First-principles data

crystal & symmetry & method & result \\
\hline
MnPtZn & Imm2, no. 44 & DFT (r2SCAN) & second-order elastic constant C44 84.2 GPa; second-order elastic constant C55 34.5 GPa; second-order elastic constant C66 92.2 GPa \\
AlCrRhO₆ & P4₂nm, no. 102 & DFT (r2SCAN) & second-order elastic constant C11 302 GPa; second-order elastic constant C12 224 GPa; second-order elastic constant C13 158 GPa; second-order elastic constant C33 486 GPa; second-order elastic constant C44 129 GPa; second-order elastic constant C66 224 GPa \\
La₃AlTe₆ & Cmc2₁, no. 36 & r2SCAN+rVV10 & second-order elastic constant C11 75.3 GPa; second-order elastic constant C12 27.5 GPa; second-order elastic constant C13 28.7 GPa; second-order elastic constant C22 64.7 GPa; second-order elastic constant C23 22.5 GPa; second-order elastic constant C33 67.8 GPa \\
Ag2HgSiTe3Se & Cm & r2SCAN+rVV10 & second-order elastic constant C11 45.0 GPa; second-order elastic constant C12 29.8 GPa; second-order elastic constant C13 36.4 GPa; second-order elastic constant C22 62.1 GPa; second-order elastic constant C23 30.4 GPa; second-order elastic constant C33 45.8 GPa \\
(C₂H₁₀N₂)Br₂ & C2/m, no. 12 & r2SCAN+rVV10 & second-order elastic constant C11 45.4 GPa; second-order elastic constant C12 11.4 GPa; second-order elastic constant C13 11.1 GPa; second-order elastic constant C22 23.6 GPa; second-order elastic constant C23 15.1 GPa; second-order elastic constant C33 31.5 GPa \\
NbPd₅Zn₄ & P4/mmm, no. 123 & DFT (r2SCAN) & second-order elastic constant C11 268 GPa; second-order elastic constant C12 98.9 GPa; second-order elastic constant C13 148 GPa; second-order elastic constant C33 204 GPa; second-order elastic constant C44 93.6 GPa; second-order elastic constant C66 53.6 GPa \\
V6Ga2Al & P-1 & DFT (r2SCAN) & second-order elastic constant C44 86.2 GPa; second-order elastic constant C55 83.7 GPa; second-order elastic constant C66 62.3 GPa; second-order elastic constant C14 6.1 GPa; second-order elastic constant C15 -9.0 GPa; second-order elastic constant C16 -1.5 GPa \\
Ba₂Y₃Se₆ & C2/m, no. 12 & r2SCAN+rVV10 & second-order elastic constant C46 14.2 GPa \\
BaCa₂MgTe₄ & Cmcm, no. 63 & r2SCAN+rVV10 & second-order elastic constant C44 4.0 GPa; second-order elastic constant C55 21.0 GPa; second-order elastic constant C66 28.7 GPa \\
Cu3GeTe4 & I-42m & r2SCAN+rVV10 & second-order elastic constant C11 79.5 GPa; second-order elastic constant C12 51.9 GPa; second-order elastic constant C13 52.5 GPa; second-order elastic constant C33 79.3 GPa; second-order elastic constant C44 30.4 GPa; second-order elastic constant C66 28.6 GPa \\
Sn₅S₆ & C2/m, no. 12 & r2SCAN+rVV10 & second-order elastic constant C44 34.1 GPa; second-order elastic constant C55 32.8 GPa; second-order elastic constant C66 22.6 GPa; second-order elastic constant C15 -16.7 GPa; second-order elastic constant C25 12.1 GPa; second-order elastic constant C35 -7.9 GPa \\
Sn₄Te₂SeS & P2/m, no. 10 & r2SCAN+rVV10 & second-order elastic constant C46 21.8 GPa \\
Ba2Pt6InSi & C2/m & DFT (r2SCAN) & second-order elastic constant C11 137 GPa; second-order elastic constant C12 81.5 GPa; second-order elastic constant C13 77.1 GPa; second-order elastic constant C22 156 GPa; second-order elastic constant C23 76.6 GPa; second-order elastic constant C33 140 GPa \\
SrCaPd4Ge2 & P-6m2 & DFT (r2SCAN) & second-order elastic constant C11 146 GPa; second-order elastic constant C12 79.5 GPa; second-order elastic constant C13 32.8 GPa; second-order elastic constant C33 79.3 GPa; second-order elastic constant C44 20.4 GPa \\
Y₆Ir₅Au & Immm, no. 71 & DFT (r2SCAN) & second-order elastic constant C11 203 GPa; second-order elastic constant C12 102 GPa; second-order elastic constant C13 94.8 GPa; second-order elastic constant C22 176 GPa; second-order elastic constant C23 101 GPa; second-order elastic constant C33 204 GPa \\
PtCu₁₂Au₃ & P4/mmm, no. 123 & DFT (r2SCAN) & second-order elastic constant C11 216 GPa; second-order elastic constant C12 143 GPa; second-order elastic constant C13 147 GPa; second-order elastic constant C33 213 GPa; second-order elastic constant C44 87.7 GPa; second-order elastic constant C66 80.8 GPa \\